{"formula": "a-InZnO (In:Zn = 1:1)", "case": "O atom (of those within 4 Å) whose 1s level changes most at an O vacancy (charge 0)", "xc": "r2SCAN with half a core hole", "remark": "such values missed their lab check; a learned potential made the glass; some sites may ionize in a larger cell; some sites aren't minima in HSE06; some sites include a lasting rearrangement of the glass", "onset of the O K-edge absorption (where the cross-section reaches 0.25 Mb, with 1 eV broadening, calibrated to ZnO's measured peak, mean over 25 sites) [eV]": 531.20, "onset of the O K-edge absorption (where the cross-section reaches 0.25 Mb, with 1 eV broadening, calibrated to ZnO's measured peak, lowest of 25 sites) [eV]": 530.58, "onset of the O K-edge absorption (where the cross-section reaches 0.25 Mb, with 1 eV broadening, calibrated to ZnO's measured peak, highest of 25 sites) [eV]": 532.02, "scatter (1σ) of the onset of the O K-edge absorption (over 25 sites) [eV]": 0.39, "onset of the O K-edge absorption (where the cross-section reaches 0.25 Mb, with 1 eV broadening, calibrated to ZnO's measured peak, mean over the 10 sites where it's bonded to 2 In and 2 Zn) [eV]": 531.10, "onset of the O K-edge absorption (where the cross-section reaches 0.25 Mb, with 1 eV broadening, calibrated to ZnO's measured peak, mean over the 3 sites where it's bonded to 3 In and 1 Zn) [eV]": 531.41}
{"formula": "AlN", "sg": "P6₃mc, #186", "case": "scandium on the aluminum sublattice at a threading edge dislocation with b = 1/3⟨11-20⟩, Burgers vector 1/3⟨11-20⟩, line along [0001], glide plane (1-100), core structure: 4 ring, one defect per 10.0 Å of line", "xc": "HSE06 on r2SCAN geometries", "remark": "not checked against measurements", "most stable charge state (at the core, Fermi level at mid-gap) [e]": 0.00, "most stable charge state (in the bulk, Fermi level at mid-gap) [e]": 0.00}
{"formula": "non-crystalline In–Ga–Zn oxide with [In]:[Ga]:[Zn] = 1:3:2", "case": "H atom (of a hydroxyl; nearest O at 0.974 and 2.35 Å; its O has Ga at 1.95 Å (which has 5 O), Ga at 1.99 Å (5 O)) at interstitial H (charge +1; as a hydroxyl; nearest metals Ga at 2.5 Å, Ga at 2.5 Å, Ga at 3.3 Å, Zn at 3.4 Å and Ga at 3.5 Å)", "xc": "HSE06 on r2SCAN geometries", "remark": "such values missed their lab check, which had only other elements; a learned potential made the glass", "quadrupole coupling C_Q of ²H [MHz]": 0.275, "field-gradient asymmetry η": 0.10}
{"formula": "4H-SiC", "case": "defect pair of antisite Si on the C sublattice and vanadium on the Si site, 4H polytype, charge +2, spin 1/2, on the hexagonal site of C and the hexagonal site of Si, about Cs symmetry, nucleus: V with 4 C at 2.14 to 2.39 Å and 6 Si at 2.17 to 2.64 Å, part of the defect and with the most spin", "xc": "PBEsol on HSE06 geometries", "remark": "transition-metal guests' couplings missed their lab check; the orbital term is left out, and may be large", "isotropic ⁵¹V hyperfine coupling a [MHz]": -38.4, "axial ⁵¹V hyperfine coupling b (A∥ = a + 2b) [MHz]": -56.5}
{"formula": "(2×2)-O/Ru(0001) (0.25 ML, hcp hollow)", "case": "C atom (bonded to 3 H and C; C-C 1.51 Å) of intact adsorbed Hf(NEtMe)4, θ = 0.57 nm⁻²", "xc": "RPBE ΔSCF on r2SCAN+rVV10 geometries", "remark": "its lab check passed, but had no case like this", "core-level C 1s binding energy (from the Fermi level, calibrated to one measured line) [eV]": 284.56}
{"formula": "W", "sg": "Pm-3n", "case": "Ir on W's site, the lowest of the inequivalent sites", "xc": "DFT-r2SCAN", "remark": "not checked against measurements", "solution energy (against bulk Ir) [eV]": -0.54}
{"formula": "Ti(N(CH₃)₂)4(ads) → Ti(N(CH₃)₂)3(ads) + N(CH₃)₂(ads) on C54-TiSi₂(111) (Si termination) precovered with 5.5 I atoms per nm²", "case": "slab area 1.82 × 10⁻¹⁴ cm² per cell", "xc": "RPBE//rev-vdW-DF2", "remark": "the barrier may be too high, as the path starts above the reactants' lowest state; the layer rearranges into a higher form than its reference, and a lower one may exist; the reactant is unbound in this method, so this means little", "activation barrier from the adsorbed reactant [eV]": 0.93}
{"formula": "aqueous cleavage of the Ga-O bond of Ga(OH)₂(H₂O)-OSi(OH)₃ (a cluster model of a silicate of Ga) by acid hydrolysis with H₃O⁺", "case": "hydrolysis reaction, 3 additional explicit waters, etchant concentration 1 mol/L", "xc": "LC-ωPBE-D3(BJ)/SMD//B3LYP-D4", "remark": "this method missed its lab check; the metal has fewer neighbors than in many solids, so may react far more easily than its film; the metal may hold too few waters; ωB97M-V's barriers on metals are below measured ones; forms with a further bridge, which can be much lower, were left out", "Gibbs energy barrier at 25 °C (largest rise from the reactants or any minimum reached first) [kJ/mol]": 28.6, "log10 of the Eyring rate per bond in s⁻¹ (25 °C, 1 mol/L of etchant)": 7.8}
{"formula": "non-crystalline In–Ga–Zn oxide with [In]:[Ga]:[Zn] = 5:1:3", "case": "In atom (bonded to 5 O at 2.06 to 2.20 Å), pristine structure from quench run 5", "xc": "DFT-r2SCAN", "remark": "such values missed their lab check, which had only other elements; a learned potential made the glass", "quadrupole coupling C_Q of ¹¹⁵In [MHz]": 300, "field-gradient asymmetry η": 0.74}
{"formula": "GaP", "case": "vacancy on the Ga sublattice (V_Ga), total magnetic moment 3 μB for q = 0 and 2 μB for q = -1", "xc": "DFT-HSE06", "remark": "the spin is unsure; from an extrapolated curve; such barriers missed their lab check, and real ones can be far lower", "classical capture barrier from the configuration-coordinate curves (electron capture at charge 0) [eV]": 2.10, "classical capture barrier from the configuration-coordinate curves (hole capture at charge -1) [eV]": 0.13}
{"formula": "(2×2)-O_fcc/Ir(111) at θ_O = 0.25", "case": "C atom (bonded to H, 2 C and Ir; C-C 1.43 to 1.51 Å, C-Ir 2.18 Å; one of 4 alike) of intact adsorbed (1,3-cyclohexadiene)(methylcyclopentadienyl)iridium, θ = 0.98 nm⁻²", "xc": "PBEsol ΔSCF on r2SCAN+rVV10 geometries", "remark": "its lab check passed, but had no case like this; partly dissociated, with a bond stretched by over 18%; a bond of the surface opens", "core-level C 1s binding energy (from the Fermi level, calibrated to one measured line) [eV]": 284.23}
{"formula": "HfSi2", "sg": "Cmcm", "case": "C49 structure, axes c < a < b, in tension along [100], other stresses relaxed", "xc": "DFT-r2SCAN", "stiffness of the softest long-wavelength acoustic wave (at 7.5% tensile strain) [GPa]": 62.4, "stiffness of the softest long-wavelength acoustic wave (at 10% tensile strain) [GPa]": 27.3}
{"formula": "a-Si:H (10% H, H₁₂Si₁₀₈ cell)", "case": "reaction Si-Si + H2S → Si-SH + H-Si of one molecule with one Si-Si bond, local geometry of one bond chosen for a low-lying saddle point: length 2.39 Å, target Si attached to 4 Si, departing Si attached to 4 Si at 94°, 120° and 124° relative to the bond", "xc": "r2SCAN on r2SCAN+rVV10 geometries", "remark": "barely checked against measurements; a learned potential made the glass; other bonds change too; probably about 0.2 eV too low, to judge by coupled cluster on molecules", "activation barrier (from the molecule's lowest state beside the bond) [eV]": 0.78}
{"formula": "Al₂O₃ on (001)-oriented Si", "case": "Al atom (bonded to 5 O at 1.75 to 1.98 Å; 2.5 Å from the defect's centre; 2.0 Å into the amorphous Al2O3 from the interface) at an O vacancy with added 2 H (charge +2; 1.0 Å into the amorphous Al2O3 from the interface) in a stack", "xc": "DFT-HSE06", "remark": "one small model of the interface; includes a wider rearrangement of the stack; the passivant doesn't stay bonded at the defect", "intrinsic-atomic-orbital (IAO) charge of Al (ground state) [e]": 1.29}
{"formula": "clean (10-10) facet of wurtzite-phase ZnO", "case": "reaction ZnEt2 → ZnEt* + Et* (dissociative adsorption), slab model with a 1.34 nm² lateral cell", "xc": "r2SCAN+rVV10", "remark": "this method missed its lab check on barriers; a lower path may exist", "activation barrier (from the adsorbed state) [eV]": 0.03, "transition-state energy (relative to the separated reactants) [eV]": -1.78, "overall barrier (largest rise from any state to a later one) [eV]": 0.12}
{"formula": "additional S atom in a-Ti₃₅Al₁₅N₅₀", "case": "in one cell, at the highest saddle of the easiest endless path, with nearby atoms N 1.69, Ti 2.28, Ti 2.31, Ti 2.40 Å away", "xc": "DFT-r2SCAN", "remark": "a learned potential made the glass", "imaginary vibrational frequency of S in the fixed host (lowest of three modes) [cm⁻¹]": 75, "vibrational frequency of S in the fixed host (middle of three modes) [cm⁻¹]": 342, "vibrational frequency of S in the fixed host (highest of three modes) [cm⁻¹]": 508}
{"formula": "metal-insulator-metal stack of monoclinic (010) ZrO₂ with (001) TiN electrodes and an additional oxygen dose of 5.5 × 10¹⁴ atoms/cm²", "case": "N atom (bonded to 1 N at 1.36 Å and 3 Ti at 2.03 to 2.04 Å; bonded to the added N; in the electrode's outer plane) at N on O's site (0.7 Å outside the electrode's outer plane) in a stack", "xc": "r2SCAN ΔSCF", "remark": "atoms' shifts narrowly missed their lab check; one small model of the interface; includes a wider rearrangement of the stack; atoms move off their sites", "core-level N 1s binding-energy shift (relative to the same atom without the defect) [eV]": 1.00}
{"formula": "InAs", "case": "W on the In site (W_In), defect conc. 1E20/cm3, q = +1, 2 unpaired e⁻, excl. free-carrier scattering", "xc": "r2SCAN + T-matrix and Boltzmann transport", "remark": "this method missed its lab check on dopants that give free carriers; the defect's scattering is probably a little low; leaves out scattering by the defect's spin or reorientation; the host's gap nearly or wholly closes in this functional", "lattice thermal conductivity at 300 K (free paths limited by boundaries to 20 nm) [W/(m K)]": 2.86, "lattice thermal conductivity at 300 K (free paths limited by boundaries to 100 nm) [W/(m K)]": 6.07, "lattice thermal conductivity at 300 K (free paths limited by boundaries to 1000 nm) [W/(m K)]": 12.0}
{"formula": "H at an interstitial site in amorphous Sn-Zn oxide (Sn:Zn = 1:1 at. ratio)", "xc": "HISS", "remark": "a learned potential made the glass; not checked against measurements", "standard deviation over sites of the lowest single-hop barrier (charge +1, the proton moves to another O) [eV]": 0.27}
{"formula": "wz-Al₀.₇₅Sc₀.₂₅N:Zn,Si with 4.17% Zn and 4.17% Si as percentages of all cation sites", "case": "zero stress, single Al₃₂Sc₁₂Si₂Zn₂N₄₈ SQS, homogeneous polarization switching via the nonpolar h-BN-like phase", "xc": "DFT-r2SCAN", "remark": "not checked against measurements", "switching barrier [meV per formula unit]": 142.9, "energy of the reversed state relative to the start, with the dopants left in place [meV per formula unit]": 6.2, "spontaneous polarization (half the charge switched along c) [μC/cm²]": 117.8}
{"formula": "bilayer of a-HfO₂ on top of a-InGaZn₄O₇", "case": "Hf on Zn's site with added H (charge +3; 3.5 Å into the amorphous InGaZn4O7 from the interface; nearest its centre are H at 1.5 Å, Hf at 1.5 Å and O at 1.9 Å) in a stack", "xc": "PBEsol on HSE06 geometries", "remark": "atoms' shifts narrowly missed their lab check; one small model of the interface; includes a wider rearrangement of the stack", "initial-state Zn 2p binding-energy shift caused by the defect (one atom 2.6 Å from the defect's centre) [eV]": -0.36, "initial-state In 3d binding-energy shift caused by the defect (one atom 2.7 Å from the defect's centre) [eV]": 0.29, "initial-state In 3d binding-energy shift caused by the defect (one atom 2.8 Å from the defect's centre) [eV]": 0.21, "initial-state O 1s binding-energy shift caused by the defect (one atom 3.3 Å from the defect's centre) [eV]": 0.21, "initial-state Ga 2p binding-energy shift caused by the defect (one atom 3.4 Å from the defect's centre) [eV]": 0.29, "initial-state O 1s binding-energy shift caused by the defect (one atom 3.4 Å from the defect's centre) [eV]": -0.19}
{"formula": "amorphous phase of GeSe₂", "case": "one Cl2 molecule, most favorable site in one cell, center to nearest glass atom 3.47 Å before insertion, shortest contact after insertion 2.85 Å for Cl–Se", "xc": "rev-vdW-DF2 on r2SCAN+rVV10 geometries", "remark": "not checked against measurements; a learned potential made the glass; for the intact gas, which may also react with the glass", "solution energy (from the free gas, negative if bound) [eV]": -0.66}
{"formula": "ZrO₂ + 3.12 at.% Ca + 3.12 at.% W (cation basis), orthorhombic Pbca, antipolar", "case": "no applied stress, one SQS realization with cell contents Zr₃₀CaWO₆₄", "xc": "r2SCAN+rVV10", "remark": "not checked against measurements", "shortest edge of the pseudocubic cell [Å]": 5.035, "middle edge of the pseudocubic cell [Å]": 5.088, "longest edge of the pseudocubic cell [Å]": 5.259}
{"formula": "the gas-phase dissociative electron attachment e⁻ + VH(OEt)3 → V(OEt)3 + H⁻", "xc": "r2SCAN-D4//ωB97X-D3(BJ)", "remark": "not checked against measurements", "thermochemical threshold energy at 0 K [eV]": 1.72}